{"compound": "In-Zn-O in the amorphous phase (In:Zn at. ratio 1:5)", "system": "Zn atom (bonded to 4 O at 1.98 to 2.13 Å), defect-free, melt-quenched sample 5", "method": "r2SCAN with semicore states", "remark": "such values missed their lab check; a learned potential made the glass", "⁶⁷Zn NMR quadrupolar coupling parameter C_Q [MHz]": 12.5}
{"compound": "amorphous In-Zn oxide (In:Zn = 1:1)", "system": "Zn atom (bonded to 4 O at 1.89 to 2.05 Å), defect-free, quenched sample 5", "method": "r2SCAN with semicore states", "remark": "such values missed their lab check; a learned potential made the glass; the sign means little, as η is near 1", "⁶⁷Zn NMR quadrupolar coupling parameter C_Q [MHz]": -22.1}
{"compound": "amorphous InGaZnO4 quenched at 3 K/ps", "system": "Zn atom (bonded to 4 O; to 5 O without the defect; 3.81 Å from the defect) at an O vacancy with one H 2.1 Å away (charge -1; as H on metal; the missing O was bonded to 2 In, 1 Ga and 1 Zn; the metals nearest to the vacant site are In at 1.3 Å, In at 2.1 Å, Ga at 2.3 Å, Zn at 2.7 Å and Ga at 3.4 Å)", "method": "LAK on r2SCAN geometries", "remark": "such values missed their lab check; a learned potential made the glass; metals trap two of the electrons, and in HSE06 such forms are almost never as stable as charge +1", "⁶⁷Zn NMR quadrupolar coupling parameter C_Q [MHz]": -23.7}
{"compound": "amorphous Ga-Zn oxide (Ga:Zn = 1:2)", "system": "Zn atom (bonded to 5 O; 3.54 Å from the defect) at an O vacancy holding one H (charge -1; as H on metal; the missing O was bonded to 1 Ga and 2 Zn; nearest metals Zn at 1.3 Å, Zn at 2.0 Å, Ga at 2.7 Å, Ga at 3.2 Å and Ga at 3.4 Å)", "method": "LAK on r2SCAN geometries", "remark": "such values missed their lab check; a learned potential made the glass; metals trap two of the electrons, and in HSE06 such forms are almost never as stable as charge +1", "⁶⁷Zn NMR quadrupolar coupling parameter C_Q [MHz]": -20.6}